First-principles data

Q: What does r2SCAN+rVV10 give for the reaction B-O + H2S → B-SH + H-O of one molecule with one B-O bond in borophosphosilicate glass with three B and two P to 14 Si (modelled as Si28B6P4O75) (lowest found in a search over such bonds) (remark: barely checked against measurements; the glass is a bond-switching model; probably about 0.2 eV too low, to judge by coupled cluster on molecules; the attacked bond doesn't fully break; a higher saddle may lie on the way)?
A: The transition state energy E_TS (referenced to the free gas and pristine glass) is 1.00 eV.

Task: estimate the r2SCAN+rVV10 result for the reaction Mg-O + H2 → Mg-H + H-O of one molecule with one Mg-O bond in amorphous MgSiO3 (at one 2.03 Å bond picked as typical, with the attacked Mg bonded to 5 O, and the leaving O to 1 Si and 2 Mg at angles of 121° and 124° to the bond) (remark: barely checked against measurements; a learned potential made the glass; other bonds change too; probably about 0.2 eV too low, to judge by coupled cluster on molecules; the search is unsure in glasses with a metal).
Answer: transition state energy E_TS (referenced to the free gas and pristine glass) 2.21 eV and transition-state energy above the molecule's lowest state beside the bond 1.90 eV

Q: What does rev-vdW-DF2//r2SCAN+rVV10 give for the etch step (*NH)2(*O)SiF + HCl(g) → (*NH)(*O)SiClF + *NH2 (HCl breaking the Si-N back bond) on amorphous Si2N2O with 1.7 NH2, 3.4 OH and 3.4 NH per nm² (at the Si that starts bonded to F at 1.59, O at 1.64, N at 1.69 and N at 1.71 Å, whose 1.71 Å bond breaks, 1.18 nm² cell) (remark: r2SCAN+rVV10 missed its lab check on barriers; a higher saddle may lie on the way; its edge-sharing tetrahedra may be unusually reactive; one patch of a glass that a learned potential made; one site of one small amorphous model; the saddle covers only a later part of the step; the surface is metastable, as it has a lower form)?
A: The transition-state energy relative to the separated reactants is 0.12 eV.

Q: What does rev-vdW-DF2 on r2SCAN+rVV10 geometries give for the reaction Si-C + HBr → Si-Br + H-C of one molecule with one Si-C bond in H-free amorphous silicon oxycarbide with 9 at.% C (Si42C10O64 model) (at one 1.97 Å Si–C bond selected for a low transition-state energy, attacked Si coordinated by 2 O and 2 C, leaving C by 4 Si at 84°, 104° and 129° to that bond) (remark: barely checked against measurements; the glass is a bond-switching model; probably about 0.2 eV too low, to judge by coupled cluster on molecules)?
A: The transition state energy E_TS (referenced to the free gas and pristine glass) is 1.18 eV and the transition-state energy above the molecule's lowest state beside the bond is 1.38 eV.

Q: What does rev-vdW-DF2 on r2SCAN+rVV10 geometries give for the reaction Si-H + HCl → Si-Cl + H2 of one molecule with one Si-H bond in silicon-rich a-SiN:H ([H] = 13 at.%, cell composition Si52N56H16) (at one 1.5 Å bond picked for a low transition state and for a low product, with the attacked Si bonded to 1 H, 2 N and 1 Si, and the leaving H to 1 Si) (remark: barely checked against measurements; the glass is a bond-switching model; probably about 0.2 eV too low, to judge by coupled cluster on molecules)?
A: The transition state energy E_TS (referenced to the free gas and pristine glass) is 0.07 eV and the transition-state energy above the molecule's lowest state beside the bond is 0.41 eV.

Q: What does rev-vdW-DF2 on r2SCAN+rVV10 geometries give for the reaction La-O + NH3 → La-NH2 + H-O of one molecule with one La-O bond in a-La2Hf2O7 (at one representative 2.57 Å La–O bond, attacked La coordinated by 6 O, leaving O by 4 La at 97°, 98° and 146° to that bond) (remark: barely checked against measurements; a learned potential made the glass; other bonds change too; probably about 0.2 eV too low, to judge by coupled cluster on molecules; the search is unsure in glasses with a metal; the attacked bond doesn't fully break; a higher saddle may lie on the way)?
A: The transition state energy E_TS (referenced to the free gas and pristine glass) is 1.93 eV.

Task: estimate the PBE0-D3(BJ) on r2SCAN+rVV10 geometries result for the reaction Si-CH3 + H2S → Si-SH + CH4 of one molecule with one Si-CH3 bond in carbon-doped oxide (SiCOH) with one CH3 per Si (amorphous Si22C22O33H66 model) (d(Si–C) = 1.84 Å for a single typical bond, Si–O = 1.63, 1.63, 1.63 Å and Si–C = 1.84 Å at the attacked Si, leaving C bound to 3 H and 1 Si at 111°, 111°, 111° to the bond) (remark: barely checked against measurements; the glass is a bond-switching model; probably about 0.2 eV too low, to judge by coupled cluster on molecules).
Answer: transition state energy E_TS (referenced to the free gas and pristine glass) 2.39 eV and transition-state energy above the molecule's lowest state beside the bond 2.47 eV

Q: What does r2SCAN+rVV10 give for the reaction Si-O + CH3OH → Si-OCH3 + H-O of one molecule with one Si-O bond in CH2-bridged OSG (SiCOH) with CH2 at 25% of the bridging sites (modeled as Si32C16O48H32) (one representative site, d(Si–O) = 1.62 Å, ∠Si–O–Si = 133°, attacked Si bound to 3 O + 1 C, leaving O to 2 Si) (remark: barely checked against measurements; the glass is a bond-switching model; probably about 0.2 eV too low, to judge by coupled cluster on molecules; the highest of 2 saddles)?
A: The transition state energy E_TS (referenced to the free gas and pristine glass) is 1.87 eV and the transition-state energy above the molecule's lowest state beside the bond is 2.57 eV.

Task: estimate the PBE0-D3(BJ) on r2SCAN+rVV10 geometries result for the reaction B-C + CH3OH → B-OCH3 + H-C of one molecule with one B-C bond in a-SiBCN (8 at.% H, Si28B24N54C8H10 supercell) (attack on B (linked to 2 N, 1 C) with C leaving (linked to 2 B, 2 Si, at 99°/111°/118° to the breaking bond), for one representative linkage of 1.55 Å) (remark: barely checked against measurements; the glass is a bond-switching model; this glass's gap and easiest reactions may be those of defects; probably about 0.2 eV too low, to judge by coupled cluster on molecules).
Answer: transition state energy E_TS (referenced to the free gas and pristine glass) 1.65 eV and transition-state energy above the molecule's lowest state beside the bond 2.39 eV

Task: estimate the PBE0-D3(BJ) on r2SCAN+rVV10 geometries result for the reaction Si-O + CH3OH → Si-OCH3 + H-O of one molecule with one Si-O bond in a-SiOCN (11 at.% H, Si40O40N18C10H14 supercell) (one representative site, d(Si–O) = 1.64 Å, ∠Si–O–Si = 120°, attacked Si bound to 2 O + 2 C, leaving O to 2 Si) (remark: barely checked against measurements; the glass is a bond-switching model; other bonds change too; probably about 0.2 eV too low, to judge by coupled cluster on molecules; the attacked bond doesn't fully break).
Answer: transition state energy E_TS (referenced to the free gas and pristine glass) 1.99 eV and transition-state energy above the molecule's lowest state beside the bond 2.72 eV

Q: What does r2SCAN+rVV10 give for the reaction Si-Si + HCl → Si-Cl + H-Si of one molecule with one Si-Si bond in amorphous SiOₓ with x = 1.5 (modelled as Si44O66) (at one 2.3 Å bond picked for a low transition state, with the attacked Si bonded to 2 O and 2 Si, and the leaving Si to 3 O and 1 Si at angles of 107°, 108° and 116° to the bond) (remark: barely checked against measurements; the glass is a bond-switching model; other bonds change too; probably about 0.2 eV too low, to judge by coupled cluster on molecules)?
A: The transition state energy E_TS (referenced to the free gas and pristine glass) is 0.70 eV and the transition-state energy above the molecule's lowest state beside the bond is 1.13 eV.

Task: estimate the rev-vdW-DF2//r2SCAN+rVV10 result for the ligand transfer F* + ZrCl4 → Cl* + ZrFCl3, which hands Cl to a top Zn atom (originally bonded to 4 F and 1 O) on fluorine-passivated wurtzite ZnO(10-10) with 11.9 fluorine atoms per nm² (1.34 nm^2 surface supercell) (remark: r2SCAN+rVV10 missed its lab check on barriers; a higher saddle may lie on the way; the surface is metastable, as it has a lower form).
Answer: transition-state energy relative to the separated reactants -1.39 eV and backward barrier from the adsorbed product state 0.48 eV

Q: What does PBE0-D3(BJ) on r2SCAN+rVV10 geometries give for the reaction Si-Si + HBr → Si-Br + H-Si of one molecule with one Si-Si bond in non-crystalline SiOₓ of composition x = 1.75 (Si40O70 cell) (for one 2.38 Å bond taken as typical, between an attacked Si with 3 O and 1 Si nearest neighbours and a leaving Si with 3 O and 1 Si at 107°, 108° and 118° to the bond) (remark: barely checked against measurements; the glass is a bond-switching model; other bonds change too; probably about 0.2 eV too low, to judge by coupled cluster on molecules)?
A: The transition state energy E_TS (referenced to the free gas and pristine glass) is 1.59 eV and the transition-state energy above the molecule's lowest state beside the bond is 1.49 eV.

Q: What does rev-vdW-DF2//r2SCAN+rVV10 give for the ligand transfer F* + AlCl(CH3)2 → CH3* + AlFCl(CH3), which hands CH3 to a top Hf atom (originally bonded to 5 F and 3 O; already with 1 CH3 in place of as many F) on surface-fluorinated monoclinic HfO2(-111) (F coverage: 18.3 atoms/nm²) (1.31 nm^2 surface supercell) (remark: r2SCAN+rVV10 missed its lab check on barriers; a higher saddle may lie on the way; a lower path may exist; a surface atom is also pulled from its site; the barrier may be largely the molecule's release from another site; the starting surface has a lower form; the surface is metastable, as it has a lower form)?
A: The transition-state energy relative to the separated reactants is -0.04 eV.

Q: What does rev-vdW-DF2//r2SCAN+rVV10 give for the ligand transfer F* + TiCl4 → Cl* + TiFCl3, which hands Cl to a top Y atom (originally bonded to 3 O and 3 F) on fluorinated Y2O3(111) surface of the bixbyite phase at a F coverage of 3.1 nm⁻² (1.94 nm^2 surface supercell) (remark: r2SCAN+rVV10 missed its lab check on barriers; the products lie above the transition state; the saddle covers only part of the step)?
A: The transition-state energy relative to the separated reactants is -1.08 eV.

Task: estimate the rev-vdW-DF2 on r2SCAN+rVV10 geometries result for the reaction Si-O + NH3 → Si-NH2 + H-O of one molecule with one Si-O bond in a-CaMgSi2O6 (at one 1.62 Å bond picked for a low transition state, with the attacked Si bonded to 4 O, and the leaving O to 1 Si, 2 Mg and 1 Ca at angles of 77°, 96° and 147° to the bond) (remark: barely checked against measurements; a learned potential made the glass; other bonds change too; probably about 0.2 eV too low, to judge by coupled cluster on molecules; the search is unsure in glasses with a metal; the highest of 3 saddles; the attacked bond doesn't fully break).
Answer: transition state energy E_TS (referenced to the free gas and pristine glass) 1.27 eV

Q: What does rev-vdW-DF2//r2SCAN+rVV10 give for the reaction PH3(g) → PH2* + H* (dissociative adsorption) at two neighbouring top atoms (bare C and bare C) on otherwise H-terminated diamond (111) surface (periodic surface cell, 0.88 nm²) (remark: r2SCAN+rVV10 missed its lab check on barriers; a spin crossing wasn't calculated; a structure isn't fully relaxed; its electronic state is in doubt)?
A: The transition-state energy relative to the separated reactants is -0.30 eV.

Q: What does RPBE//r2SCAN+rVV10 give for the reaction HCl(g) → Cl* + H* (dissociative adsorption; Cl goes to the In adatom and H to the In rest atom) at an adatom and the nearest rest atom (bare In and bare In) on clean InN(0001)-2×2 with In adatoms (1.30 nm² cell) (remark: r2SCAN+rVV10 missed its lab check on barriers; a barrierless path may exist; its electronic state is in doubt; the path was followed in a higher electronic state)?
A: The transition-state energy relative to the separated reactants is 0.17 eV and the activation energy for the back reaction is 1.54 eV.

Q: What does r2SCAN+rVV10 give for the reaction Ge-Ge + HCl → Ge-Cl + H-Ge of one molecule with one Ge-Ge bond in a-GeSe (for one 2.47 Å bond taken as typical, between an attacked Ge with 2 Se and 2 Ge nearest neighbours and a leaving Ge with 2 Se and 2 Ge at 91°, 102° and 151° to the bond) (remark: barely checked against measurements; a learned potential made the glass; probably about 0.2 eV too low, to judge by coupled cluster on molecules; the highest of 2 saddles; a higher saddle may lie on the way)?
A: The transition state energy E_TS (referenced to the free gas and pristine glass) is 1.62 eV and the transition-state energy above the molecule's lowest state beside the bond is 1.98 eV.

Task: estimate the r2SCAN+rVV10 result for the reaction Si-O + HCl → Si-Cl + H-O of one molecule with one Si-O bond in SiO2 (amorphous, low density) (attack on Si bonded to 4 O, cleaving one typical 1.63 Å bond to O that bridges 2 Si at 127°) (remark: barely checked against measurements; the glass is a bond-switching model; probably about 0.2 eV too low, to judge by coupled cluster on molecules).
Answer: transition state energy E_TS (referenced to the free gas and pristine glass) 1.64 eV and transition-state energy above the molecule's lowest state beside the bond 2.05 eV

Q: What does rev-vdW-DF2 on r2SCAN+rVV10 geometries give for the reaction Te-O + NH3 → Te-NH2 + H-O of one molecule with one Te-O bond in a-TeO2 (site selected for a low-lying product state, Te–O distance 2.12 Å, first shell of 4 O for the attacked Te and 2 Te for the leaving O, Te–O–Te = 141°) (remark: barely checked against measurements; a learned potential made the glass; probably about 0.2 eV too low, to judge by coupled cluster on molecules; the highest of 2 saddles)?
A: The transition state energy E_TS (referenced to the free gas and pristine glass) is 1.09 eV.

Task: estimate the r2SCAN on r2SCAN+rVV10 geometries result for the reaction Ta-N + CH3OH → Ta-OCH3 + H-N of one molecule with one Ta-N bond in a-Ta3N5 (lowest value found among bonds of this type) (remark: barely checked against measurements; a learned potential made the glass; probably about 0.2 eV too low, to judge by coupled cluster on molecules; the search is unsure in glasses with a metal; the molecule may have easier ways to react; the attacked bond doesn't fully break).
Answer: transition state energy E_TS (referenced to the free gas and pristine glass) 1.65 eV

Task: estimate the PBE0-D3(BJ) on r2SCAN+rVV10 geometries result for the reaction Si-O + H2 → Si-H + H-O of one molecule with one Si-O bond in amorphous Hf2Si2O5N2 (at one 1.64 Å bond picked for a low transition state, with the attacked Si bonded to 3 O and 1 N, and the leaving O to 1 Si and 2 Hf at angles of 90° and 138° to the bond) (remark: barely checked against measurements; a learned potential made the glass; other bonds change too; probably about 0.2 eV too low, to judge by coupled cluster on molecules; the search is unsure in glasses with a metal; the attacked bond doesn't fully break).
Answer: transition state energy E_TS (referenced to the free gas and pristine glass) 1.39 eV and transition-state energy above the molecule's lowest state beside the bond 1.43 eV

Q: What does rev-vdW-DF2 on r2SCAN+rVV10 geometries give for the reaction La-O + H2 → La-H + H-O of one molecule with one La-O bond in amorphous La2Si2O7 (lowest found in a search over such bonds) (remark: barely checked against measurements; a learned potential made the glass; probably about 0.2 eV too low, to judge by coupled cluster on molecules; the search is unsure in glasses with a metal; the attacked bond doesn't fully break)?
A: The transition state energy E_TS (referenced to the free gas and pristine glass) is 0.42 eV.